revTPSS predicts that MnCoCdSi [No. 99] (+3.6% isotropic strain within the (100) plane) has an electronic DOS in a window of about ±0.2 eV centered on the Fermi energy of 0.429 states/eV per atom, a mean Fermi speed of 3.966 10⁵ m/s, a spin polarization near E_F of -13.30 % and a maximum local spin moment of 2.699 μB. PBEsol predicts that URuGa₅ [No. 123] (+2.4% [110]/[001] shear strain) (remark: not the ground state) has an electronic DOS in a window of about ±0.2 eV centered on the Fermi energy of 0.836 states/eV per atom, a spin polarization near E_F of 6.55 %, a maximum local spin moment of 1.303 μB, an E_strain of 2.939 meV atom⁻¹ and a τ_shear of 2.231 GPa. optB88-vdW gives FePt₆Pd [No. 25] an electronic DOS in a window of about ±0.2 eV centered on the Fermi energy of 1.284 states/eV per atom, a spin polarization near E_F of -13.49 % and a maximum local spin moment of 3.120 μB. LDA gives Zr₄TaC₄ [No. 87] an electronic DOS in a window of about ±0.2 eV centered on the Fermi energy of 0.476 states/eV per atom. HSE06 gives Ta3Ti2W3 [Immm] (+0.8% uniaxial strain along [001]) an electronic DOS in a window of about ±0.2 eV centered on the Fermi energy of 0.672 states/eV per atom, an E_strain of 0.700 meV atom⁻¹ and a σ (uniaxial, tension positive) of 1.794 GPa. PBEsol predicts that Pd₇Al₃ [No. 12] (-0.8% isotropic strain within the (010) plane) has an electronic DOS in a window of about ±0.2 eV centered on the Fermi energy of 0.305 states/eV per atom, an E_strain of 1.260 meV atom⁻¹ and a mean in-plane stress σ_∥ (positive = tensile) of -1.784 GPa. TM gives Al₂SiSe [No. 166] an electronic DOS in a window of about ±0.2 eV centered on the Fermi energy of 0.299 states/eV per atom and a mean Fermi speed of 9.105 10⁵ m/s. r²SCAN predicts that Ti3Ir2NiGa2Al [Amm2] has an electronic DOS in a window of about ±0.2 eV centered on the Fermi energy of 0.210 states/eV per atom.